DFT results

formula & symmetry & system & method & remark & result \\
\hline
Zr4Al3 & P6/mmm & Zr-rich by 0.2 at.% & RPBE + transition-state theory with r2SCAN vibrations & the same calculation in r2SCAN missed its lab check on diffusion in compounds; leaves out a mechanism that could be faster; a lower path may exist & Arrhenius activation energy at 300 °C of the net-transport (not tracer) diffusivity of Al (along c) 5.78 eV; log10 of the net-transport (not tracer) diffusivity of Al in cm²/s at 100 °C (along c) -74.0; log10 of the net-transport (not tracer) diffusivity of Al in cm²/s at 300 °C (along c) -46.8; log10 of the net-transport (not tracer) diffusivity of Al in cm²/s at 400 °C (along c) -39.3 \\
Al2Sc & Fd-3m & Sc-rich by 0.2 at.% & PBEsol + transition-state theory with r2SCAN vibrations & the same calculation in r2SCAN missed its lab check on diffusion in compounds; a lower path may exist & Arrhenius activation energy at 300 °C of the net-transport (not tracer) diffusivity of Al 1.51 eV; log10 of the net-transport (not tracer) diffusivity of Al in cm²/s at 100 °C -22.7; log10 of the net-transport (not tracer) diffusivity of Al in cm²/s at 300 °C -15.6; log10 of the net-transport (not tracer) diffusivity of Al in cm²/s at 400 °C -13.7 \\
Al4Ca & I4/mmm & stoichiometric composition & RPBE + transition-state theory with r2SCAN vibrations & the same calculation in r2SCAN missed its lab check on diffusion in compounds; a lower path may exist & Arrhenius activation energy at 300 °C of the net-transport (not tracer) diffusivity of Al (along c) 0.79 eV; log10 of the net-transport (not tracer) diffusivity of Al in cm²/s at 100 °C (along c) -13.3; log10 of the net-transport (not tracer) diffusivity of Al in cm²/s at 300 °C (along c) -9.6; log10 of the net-transport (not tracer) diffusivity of Al in cm²/s at 400 °C (along c) -8.5 \\
Ni5Al3 & Cmmm & 0.2 at.% excess Ni, with the a axis shorter than b & RPBE + transition-state theory with r2SCAN vibrations & the same calculation in r2SCAN missed its lab check on diffusion in compounds; a lower path may exist & Arrhenius activation energy at 300 °C of the net-transport (not tracer) diffusivity of Al (along c) 2.31 eV; log10 of the net-transport (not tracer) diffusivity of Al in cm²/s at 100 °C (along c) -33.4; log10 of the net-transport (not tracer) diffusivity of Al in cm²/s at 300 °C (along c) -22.6; log10 of the net-transport (not tracer) diffusivity of Al in cm²/s at 400 °C (along c) -19.5 \\
AuAl & P21/m & Au-rich by 0.2 at.%, β = 92° & PBEsol + transition-state theory with r2SCAN vibrations & the same calculation in r2SCAN missed its lab check on diffusion in compounds; a lower path may exist & Arrhenius activation energy at 300 °C of the net-transport (not tracer) diffusivity of Al (across (001)) 1.38 eV; log10 of the net-transport (not tracer) diffusivity of Al in cm²/s at 100 °C (across (001)) -20.9; log10 of the net-transport (not tracer) diffusivity of Al in cm²/s at 300 °C (across (001)) -14.4; log10 of the net-transport (not tracer) diffusivity of Al in cm²/s at 400 °C (across (001)) -12.6 \\
Al5W & P6322 & stoichiometric crystal & RPBE + transition-state theory with r2SCAN vibrations & the same calculation in r2SCAN missed its lab check on diffusion in compounds; a lower path may exist & Arrhenius activation energy at 300 °C of the net-transport (not tracer) diffusivity of Al (in the basal plane) 1.83 eV; log10 of the net-transport (not tracer) diffusivity of Al in cm²/s at 100 °C (in the basal plane) -26.0; log10 of the net-transport (not tracer) diffusivity of Al in cm²/s at 300 °C (in the basal plane) -17.4; log10 of the net-transport (not tracer) diffusivity of Al in cm²/s at 400 °C (in the basal plane) -15.0 \\
Zr3Al & Pm-3m & Al-rich by 0.2 at.% & RPBE + transition-state theory with r2SCAN vibrations & the same calculation in r2SCAN missed its lab check on diffusion in compounds; leaves out a mechanism that could be faster; a lower path may exist & Arrhenius activation energy at 300 °C of the net-transport (not tracer) diffusivity of Al 2.62 eV; log10 of the net-transport (not tracer) diffusivity of Al in cm²/s at 100 °C -39.1; log10 of the net-transport (not tracer) diffusivity of Al in cm²/s at 300 °C -26.7; log10 of the net-transport (not tracer) diffusivity of Al in cm²/s at 400 °C -23.3 \\
HfAl & Cmcm & Hf-rich by 0.2 at.% & RPBE + transition-state theory with r2SCAN vibrations & the same calculation in r2SCAN missed its lab check on diffusion in compounds; a lower path may exist & Arrhenius activation energy at 300 °C of the net-transport (not tracer) diffusivity of Al (along a) 2.46 eV; log10 of the net-transport (not tracer) diffusivity of Al in cm²/s at 100 °C (along a) -37.2; log10 of the net-transport (not tracer) diffusivity of Al in cm²/s at 300 °C (along a) -25.6; log10 of the net-transport (not tracer) diffusivity of Al in cm²/s at 400 °C (along a) -22.4 \\